DFT results

Task: estimate the r2SCAN+rVV10 result for Cs2TlInCl4 in P2/m.
Answer: electron DOS effective mass 0.51 m_e, effective density of states in the conduction band at room temperature 9.2e+18 cm^-3, energy separation to the next conduction band 0.55 eV, effective mass of holes 2.9 m_e, hole DOS effective mass 3.2 m_e and Nv at room temperature 1.5e+20 cm^-3